Calculated properties

Compound; System; Functional; Remark; Result
(101̄4) CoCl₂; ligand transfer Cl* + Al(CH3)3 → CH3* + AlCl(CH3)2, which hands CH3 to a top Co atom (originally bonded to 5 Cl), 1.49 nm² surface cell; transition-state theory on r2SCAN+rVV10; "this method missed its lab check on barriers; a higher saddle may lie on the way; a lower path may exist; the products lie above the transition state"; "log10 of the rate constant of crossing the barrier in s⁻¹ (from the adsorbed state, 150 °C) 2.9; log10 of the rate constant of crossing the barrier in s⁻¹ (from the adsorbed state, 250 °C) 4.9; log10 of the rate constant of crossing the barrier in s⁻¹ (from the adsorbed state, 350 °C) 6.3"
bare AlAs (110) surface; "reaction Te(C2H5)2(g) → TeC2H5* + C2H5* (dissociative adsorption; TeC2H5 goes to the As atom and C2H5 to the Al atom) at two bonded surface atoms (bare Al and bare As), 1.36 nm² supercell"; transition-state theory on HSE06-D3(BJ)//r2SCAN+rVV10; r2SCAN+rVV10 missed its lab check on barriers; "log10 of the rate constant of crossing the barrier in s⁻¹ (from the adsorbed state, 400 °C) 0.0; log10 of the rate constant of crossing the barrier in s⁻¹ (from the adsorbed state, 550 °C) 2.5; log10 of the rate constant of crossing the barrier in s⁻¹ (from the adsorbed state, 700 °C) 4.2"
Si0.5Ge0.5(100)-(2×1), with one H on each dimer atom; "etch step (*Ge)SiF3 + HF(g) + H2O(g) → *GeH + H2O(g) + SiF4(g) (HF breaking the last Si-Ge back bond, with H2O as the proton's relay; once the site has reacted with 2 HF), at a site where one Si atom starts bonded to F at 1.58, F at 1.59, F at 1.59, Ge at 2.37 Å, 1.22 nm² cell"; transition-state theory on rev-vdW-DF2//r2SCAN+rVV10; "r2SCAN+rVV10 missed its lab check on barriers; a lower path may exist; one random arrangement of the alloy"; "log10 of the rate constant of crossing the barrier in s⁻¹ (from the adsorbed state, 25 °C) -6.9; log10 of the rate constant of crossing the barrier in s⁻¹ (from the adsorbed state, 250 °C) 0.6; log10 of the rate constant of crossing the barrier in s⁻¹ (from the adsorbed state, 600 °C) 4.5"
otherwise clean Ge(001)-2×1; reaction Br* + H* → HBr(g) (recombinative desorption) at the two atoms of one dimer (Ge-Br and Sn-H), 2.56 nm² cell; transition-state theory on r2SCAN+rVV10; "this method missed its lab check on barriers; the products lie above the transition state"; "log10 of the rate constant of crossing the barrier in s⁻¹ (300 °C) 0.8; log10 of the rate constant of crossing the barrier in s⁻¹ (400 °C) 2.6; log10 of the rate constant of crossing the barrier in s⁻¹ (500 °C) 3.9"
Ge(111), with one H on each top Ge atom; etch step (*Ge)SiH2(OH) + HF(g) + H2O(g) → *GeH + H2O(g) + SiH2F(OH)(g) (HF breaking the last Si-Ge back bond, with H2O as the proton's relay), 1.25 nm² cell; transition-state theory on RPBE//r2SCAN+rVV10; r2SCAN+rVV10 missed its lab check on barriers; "log10 of the rate constant of crossing the barrier in s⁻¹ (from the adsorbed state, 25 °C) -8.9; log10 of the rate constant of crossing the barrier in s⁻¹ (from the adsorbed state, 250 °C) -0.8; log10 of the rate constant of crossing the barrier in s⁻¹ (from the adsorbed state, 600 °C) 3.4"
Ta(110) with 7.3 F/nm² on the terrace; etch step *TaF2 + *F → TaF3(g) (the Ta is an adatom, and takes F from the terrace), 1.23 nm² surface cell; transition-state theory on rev-vdW-DF2//r2SCAN+rVV10; "not checked against measurements; the products lie above the transition state"; "log10 of the rate constant of crossing the barrier in s⁻¹ (25 °C) -2.6; log10 of the rate constant of crossing the barrier in s⁻¹ (250 °C) 4.2; log10 of the rate constant of crossing the barrier in s⁻¹ (600 °C) 7.8"
otherwise clean Si(001)-2×1 with rebonded SB steps; "reaction SiH2CH3* → SiH2* + CH3* (decomposition of an adsorbed fragment; the group's CH3 moves to a surface Si atom that is two bonds from its site, and its Si atom bonds to a surface Si atom that is bonded to its site) at two neighbouring rebonded atoms at a step's foot (Si-SiH2CH3 and Si-H), 4.73 nm² cell"; transition-state theory on r2SCAN+rVV10; "this method missed its lab check on barriers; a bare dimer is flat rather than buckled in some state; its electronic state is in doubt; the steps were kept buckled, though a level form with spins is lower in some methods"; "log10 of the rate constant of crossing the barrier in s⁻¹ (400 °C) 2.0; log10 of the rate constant of crossing the barrier in s⁻¹ (600 °C) 4.2; log10 of the rate constant of crossing the barrier in s⁻¹ (800 °C) 5.6; log10 of the rate constant of crossing the barrier in s⁻¹ (1000 °C) 6.6"
clean InN(10-10); "reaction N2H4(g) → N2H3* + H* (dissociative adsorption; N2H3 goes to the In atom and H to the N atom) at two bonded surface atoms (bare In and bare N), 1.61 nm² cell"; transition-state theory on r2SCAN+rVV10; this method missed its lab check on barriers; "log10 of the rate constant of crossing the barrier in s⁻¹ (from the adsorbed state, 400 °C) 9.0; log10 of the rate constant of crossing the barrier in s⁻¹ (from the adsorbed state, 550 °C) 9.8; log10 of the rate constant of crossing the barrier in s⁻¹ (from the adsorbed state, 700 °C) 10.4"
hydroxylated monoclinic-phase HfO₂(1̄11) at 2.3 terminal plus 2.3 bridging OH per nm²; reaction OH* + N2H4 → NHNH2* + H2O (surface group's replacement), 1.31 nm² supercell; transition-state theory on rev-vdW-DF2//r2SCAN+rVV10; "not checked against measurements; the barrier may be largely the molecule's release from another site; the products lie above the transition state"; "log10 of the rate constant of crossing the barrier in s⁻¹ (from the adsorbed state, 100 °C) 1.8; log10 of the rate constant of crossing the barrier in s⁻¹ (from the adsorbed state, 200 °C) 4.1; log10 of the rate constant of crossing the barrier in s⁻¹ (from the adsorbed state, 300 °C) 5.5; log10 of the rate constant of crossing the barrier in s⁻¹ (from the adsorbed state, 400 °C) 6.5"
amorphous SiO₂ with an OH coverage of 4.1 nm⁻²; etch step (*O)2SiF(OH) + HCl(g) → (*O)2SiClF + H2O(g) (HCl replacing OH), initial bond lengths at one Si site: Si–F 1.59 Å, Si–O 1.59, 1.61, 1.63 Å, cell area 1.45 nm²; transition-state theory on ωB97M-V//r2SCAN+rVV10 with a CCSD(T) cluster correction; "r2SCAN+rVV10 missed its lab check on barriers; one patch of a glass that a learned potential made; one site of one small amorphous model; the reference surface relaxed to a lower form; the surface is metastable, as it has a lower form"; "log10 of the rate constant of crossing the barrier in s⁻¹ (from the adsorbed state, 25 °C) -6.3; log10 of the rate constant of crossing the barrier in s⁻¹ (from the adsorbed state, 250 °C) 1.6"
bare (111) surface of cubic bixbyite In₂O₃; etch step Br2(g) → Br (on 1 O) + Br (on 2 In) (Br2 breaking its Br-Br bond), 1.78 nm² surface cell; transition-state theory on r2SCAN+rVV10; "not checked against measurements; a barrierless path may exist; a lower path may exist"; "log10 of the rate constant of crossing the barrier in s⁻¹ (from the adsorbed state, 25 °C) 9.9; log10 of the rate constant of crossing the barrier in s⁻¹ (from the adsorbed state, 250 °C) 10.9; log10 of the rate constant of crossing the barrier in s⁻¹ (from the adsorbed state, 600 °C) 11.5"
hydroxylated rutile SnO2(110), with 4.7 terminal OH and 4.7 bridging OH per nm²; "reaction O-InCl2* + H2O → O-InCl(OH)* + HCl (co-reactant's ligand exchange; following O-H* + InCl3 → O-InCl2* + HCl; the grafted In is bonded to one O and one OH of the surface), 1.29 nm² cell"; transition-state theory on r2SCAN+rVV10; "this method missed its lab check on barriers; sensitive to the slab's thickness; the products lie above the transition state"; log10 of the rate constant of crossing the barrier in s⁻¹ (from the adsorbed state, 400 °C) 4.9